First-principles data

Within HSE06 on r2SCAN geometries, an In atom (bonded to 5 O; 3.46 Å from the defect) at an O vacancy (charge +2; the missing O was bonded to 2 Ga and 1 Zn; nearest metals Ga at 2.3 Å, Zn at 2.4 Å, Ga at 2.4 Å, Ga at 3.1 Å and In at 3.5 Å) in amorphous InGaZnO4 (remark: such values missed their lab check, which had only other elements; a learned potential made the glass) is found to have a ¹¹⁵In nuclear quadrupole coupling constant (C_Q) of 166 MHz. Within DFT-r2SCAN, an In atom (bonded to 6 O at 2.06 to 2.57 Å) in amorphous oxide with a metal composition of In:Ga:Zn = 3:1:2 (defect-free quenched configuration #7) (remark: such values missed their lab check, which had only other elements; a learned potential made the glass) is found to have a ¹¹⁵In nuclear quadrupole coupling constant (C_Q) of -346 MHz and an EFG tensor asymmetry of 0.39. An In atom (bonded to 4 O and 1 H; to 4 O without the defect; 2.18 Å from the defect) at interstitial H (charge -1; as H on metal; nearest metals In at 1.8 Å, In at 2.2 Å, Zn at 2.4 Å, In at 2.5 Å and In at 3.1 Å) in amorphous oxide with a metal composition of In:Ga:Zn = 4:2:3 was studied in HSE06 on r2SCAN geometries (remark: such values missed their lab check, which had only other elements; a learned potential made the glass; usually not the lowest form at this charge), where its ¹¹⁵In nuclear quadrupole coupling constant (C_Q) equals 149 MHz. An In atom (bonded to 5 O; 3.78 Å from the defect) at an O vacancy (charge +2; the missing O was bonded to 3 In and 1 Zn; nearest metals In at 2.3 Å, In at 2.4 Å, In at 2.4 Å, Zn at 2.7 Å and Ga at 3.6 Å) in amorphous oxide with a metal composition of In:Ga:Zn = 4:1:1 was studied in DFT-r2SCAN (remark: such values missed their lab check, which had only other elements; a learned potential made the glass; includes a lasting rearrangement of the glass), where its ¹¹⁵In nuclear quadrupole coupling constant (C_Q) equals 292 MHz and its EFG tensor asymmetry equals 0.27. Within DFT-r2SCAN, an In atom (bonded to 5 O; 3.86 Å from the defect) at an O vacancy (charge 0; the missing O was bonded to 2 In and 1 Ga; nearest metals In at 1.7 Å, In at 1.8 Å, Ga at 2.2 Å, In at 3.6 Å and Zn at 3.8 Å) in amorphous In-Ga-Zn oxide (In:Ga:Zn = 10:1:1) (remark: such values missed their lab check, which had only other elements; a learned potential made the glass; it may ionize in a larger cell) is found to have a ¹¹⁵In nuclear quadrupole coupling constant (C_Q) of -119 MHz and an EFG tensor asymmetry of 0.88. An In atom (bonded to 5 O; 2.99 Å from the defect) at interstitial H (charge -1; as H on metal; nearest metals Ga at 1.7 Å, In at 1.9 Å, In at 3.0 Å, Ga at 3.0 Å and In at 3.2 Å) in amorphous In-Ga-Zn oxide (In:Ga:Zn = 2:1:2) was studied in HSE06 on r2SCAN geometries (remark: such values missed their lab check, which had only other elements; a learned potential made the glass; usually not the lowest form at this charge), where its ¹¹⁵In nuclear quadrupole coupling constant (C_Q) equals 174 MHz. An In atom (bonded to 6 O; 3.84 Å from the defect) at an O vacancy (charge 0; the missing O was bonded to 2 In and 2 Zn; nearest metals Zn at 1.6 Å, In at 1.9 Å, In at 2.2 Å, Zn at 2.4 Å and In at 3.5 Å) in amorphous oxide with a metal composition of In:Ga:Zn = 2:1:1 was studied in LAK on r2SCAN geometries (remark: such values missed their lab check, which had only other elements; a learned potential made the glass), where its ¹¹⁵In nuclear quadrupole coupling constant (C_Q) equals -102 MHz. Within DFT-r2SCAN, an In atom (bonded to 5 O; 3.93 Å from the defect) at an O vacancy holding one H (charge -1; as H on metal; the missing O was bonded to 2 In, 1 Ga and 1 Zn; nearest metals Ga at 1.8 Å, In at 1.9 Å, Zn at 2.6 Å, In at 3.0 Å and Ga at 3.6 Å) in amorphous oxide with a metal composition of In:Ga:Zn = 1:3:2 (remark: such values missed their lab check, which had only other elements; a learned potential made the glass; it may ionize in a larger cell; metals trap two of the electrons, and in HSE06 such forms are almost never as stable as charge +1) is found to have a ¹¹⁵In nuclear quadrupole coupling constant (C_Q) of -200 MHz and an EFG tensor asymmetry of 0.18. Within DFT-r2SCAN, an In atom (bonded to 5 O; to 6 O without the defect; 3.50 Å from the defect) at interstitial H (charge -1; as H on metal; nearest metals In at 1.8 Å, In at 2.0 Å, Ga at 2.4 Å, In at 2.9 Å and In at 3.5 Å) in amorphous In-Ga-O with In:Ga = 3:1 (remark: such values missed their lab check, which had only other elements; a learned potential made the glass; usually not the lowest form at this charge; includes a lasting rearrangement of the glass) is found to have a ¹¹⁵In nuclear quadrupole coupling constant (C_Q) of -181 MHz and an EFG tensor asymmetry of 0.03. Within LAK on r2SCAN geometries, an In atom (bonded to 6 O; 3.95 Å from the defect) at an O vacancy holding one H (charge +1; as H on metal; the missing O was bonded to 3 In; nearest metals In at 2.1 Å, In at 2.3 Å, In at 3.1 Å, In at 3.7 Å and In at 3.9 Å) in amorphous In2O3 (remark: such values missed their lab check, which had only other elements; a learned potential made the glass; includes a lasting rearrangement of the glass) is found to have a ¹¹⁵In nuclear quadrupole coupling constant (C_Q) of -322 MHz. Within HSE06 on r2SCAN geometries, an In atom (bonded to 5 O at 2.09 to 2.32 Å) in amorphous In-Zn-O with In:Zn = 1:3 (defect-free quenched configuration #2) (remark: such values missed their lab check, which had only other elements; a learned potential made the glass) is found to have a ¹¹⁵In nuclear quadrupole coupling constant (C_Q) of -240 MHz. Within DFT-r2SCAN, an In atom (bonded to 5 O; 2.56 Å from the defect) at an O vacancy (charge +2; the missing O was bonded to 4 In; nearest metals In at 2.1 Å, In at 2.3 Å, In at 2.3 Å, In at 2.6 Å and Zn at 3.0 Å) in amorphous In-Zn-O with In:Zn = 1:1 (remark: such values missed their lab check, which had only other elements; a learned potential made the glass) is found to have a ¹¹⁵In nuclear quadrupole coupling constant (C_Q) of 295 MHz and an EFG tensor asymmetry of 0.72. An In atom (bonded to 5 O and 1 H; to 6 O without the defect; 2.26 Å from the defect) at an O vacancy holding two H (charge +2; as one H on metal and a hydroxyl; the missing O was bonded to 2 In and 1 Ga; nearest metals Ga at 1.9 Å, In at 2.3 Å, In at 2.3 Å, Ga at 3.6 Å and In at 3.7 Å) in amorphous In-Ga-O with In:Ga = 1:1 was studied in DFT-r2SCAN (remark: such values missed their lab check, which had only other elements; a learned potential made the glass), where its ¹¹⁵In nuclear quadrupole coupling constant (C_Q) equals -105 MHz and its EFG tensor asymmetry equals 0.86. An In atom (bonded to 6 O; 3.76 Å from the defect) at interstitial H (charge -1; as H on metal; nearest metals Zn at 1.7 Å, Zn at 1.8 Å, Zn at 1.9 Å, In at 3.3 Å and In at 3.3 Å) in amorphous oxide with a metal composition of In:Ga:Zn = 5:1:3 was studied in LAK on r2SCAN geometries (remark: such values missed their lab check, which had only other elements; a learned potential made the glass; usually not the lowest form at this charge), where its ¹¹⁵In nuclear quadrupole coupling constant (C_Q) equals -167 MHz. Within HSE06 on r2SCAN geometries, an In atom (bonded to 5 O; 3.65 Å from the defect) at interstitial H (charge -1; as H on metal; nearest metals Zn at 1.6 Å, Ga at 1.9 Å, Zn at 2.3 Å, Ga at 2.8 Å and Ga at 3.0 Å) in amorphous In-Ga-Zn oxide (In:Ga:Zn = 2:3:1) (remark: such values missed their lab check, which had only other elements; a learned potential made the glass; usually not the lowest form at this charge) is found to have a ¹¹⁵In nuclear quadrupole coupling constant (C_Q) of 188 MHz. Within DFT-r2SCAN, an In atom (bonded to 6 O; 3.51 Å from the defect) at interstitial H (charge -1; as a hydroxyl; nearest metals Zn at 2.4 Å, Zn at 2.5 Å, In at 2.6 Å, In at 2.6 Å and In at 3.1 Å) in amorphous oxide with a metal composition of In:Ga:Zn = 5:1:6 (remark: such values missed their lab check, which had only other elements; a learned potential made the glass; it may ionize in a larger cell; metals trap two of the electrons, and in HSE06 such forms are almost never as stable as charge +1; includes a lasting rearrangement of the glass) is found to have a ¹¹⁵In nuclear quadrupole coupling constant (C_Q) of 163 MHz and an EFG tensor asymmetry of 0.52.